Compound & Symmetry & Case & Method & Remark & Result & experiment \\
\hline
AlGa$_2$ScN$_4$ & Ama2, no. 40 & - & MACE-MPA-0 (machine-learned potential) & - & Debye temperature (elastic) 599.8 K & - \\
magnesium metatitanate (MgTiO$_3$) & P-1, no. 2 & (001) surface, film 10.1 angstroms in thickness & HSE06 hybrid DFT & - & mean nearest-neighbour distance 1.844 Å; slab thickness between the outermost nuclei 8.705 Å; smallest interatomic separation 1.706 Å & - \\
(100)-oriented TlAgI$_2$ surface & I4/mcm, no. 140 & film 8.2 angstroms in thickness & HSE06 hybrid DFT & - & computed energy gap 2.5 eV & - \\
Hf3Ti3Ge2Si & P31m & - & r2SCAN meta-GGA & - & DOS near E$_F$ (about ±0.4 eV) 0.556 states/eV per atom & - \\
CuLi$_4$NCl$_2$ & Immm, no. 71 & - & EV93 & - & average high-frequency dielectric constant 3.942; orientationally averaged refractive index in the long-wavelength limit 1.985 & - \\
GaAl$_3$Mg$_2$Te$_8$ & C2, no. 5 & - & DFT (PBEsol) & - & V/N 32 Å³/atom & - \\
B1 indium(III) arsenide & - & Si on the As site (Si$_\text{As}$), Si doping level: 12.5% & r2SCAN meta-GGA & - & lattice parameter a 5.680 Å; ΔV/V (per-atom volumes) -0.104 % & - \\
lanthanum(III) tungstate (La$_2$W$_3$O$_{12}$) & C2/c, no. 15 & - & r2SCAN meta-GGA & - & enthalpy of formation -2.9 eV/atom & formation enthalpy -4540 kJ/mol, or -2.768 eV/atom \\
potassium tetrachloridoferrate(III) (KFeCl$_4$) & P2$_1$/c, no. 14 & (001) surface, film 14.6 angstroms in thickness & HSEsol & doubtful: the run may have ended in a false, metastable or unconverged electronic or spin state & maximum local spin moment 4.026 Bohr magnetons & - \\
Ag$_5$F$_6$ & C2/m, no. 12 & neutral vacant Ag site (Vac$_\text{Ag}$) (site 1 of 3), 33-atom host supercell & DFT (PBEsol) & - & DOS near E$_F$ (about ±0.4 eV) 0.533 states/eV per atom & - \\
TiLi$_2$Cs$_2$Se$_4$ & C222, no. 21 & - & HSE06 hybrid DFT & - & mass density 3.830 g/cm^3; mean nearest-neighbour distance 2.723 Å; lattice parameter a 6.290 Å; b lattice parameter 14.17 Å; c-axis lattice parameter 6.259 Å; average distance between Cs and its 14 nearest neighbours 3.994 Å & - \\
Rb2PdP2 & Cmcm & neutral P interstitial, 30-atom cell & HSE06 hybrid DFT & - & largest displacement of a host atom 0.516 Å & - \\
(11-20)-oriented AcCsS$_2$ surface & R-3m, no. 166 & film 8.9 angstroms in thickness & HSE06 hybrid DFT & - & ionisation energy 4.7 eV & - \\
Pt$_2$CoZr & I4/mmm, no. 139 & - & DFT (PBEsol) & - & DOS near E$_F$ (about ±0.2 eV) 0.680 states/eV per atom; Fermi velocity averaged over the Fermi surface 3.104 10⁵ m/s; spin polarization around the Fermi energy -46.02 %; G$_{Hill}$ 103.3 GPa; aggregate Young's modulus Y (VRH) 268.9 GPa; elastic constant C$_{11}$ 302.7 GPa & - \\
Bi$_3$In$_2$Ca$_2$ & - & (001) surface slab, ~10 Å thick ({0001} of the parent hexagonal lattice), outermost In replaced by Ga & HSE06 hybrid DFT & - & computed energy gap 0.0 eV & - \\
Zn$_3$AsPO$_8$ & P1, no. 1 & - & PBEsol+U & - & low-frequency dielectric constant 10 & - \\